Simulation summary

Crystal & Functional & Remark & Thermodynamic threshold (T = 0 K) [eV] \\
\hline
electron-attachment-induced fragmentation of vapor-phase SiClI2 into SiClI⁻ and neutral I & B2GP-PLYP-D3(BJ)//ωB97X-D3(BJ) & not checked against measurements & 0.06 \\
loss of H⁻ from SbH2 on gas-phase electron attachment to leave neutral SbH & CCSD(T)//ωB97X-D3(BJ) & not checked against measurements & 1.85 \\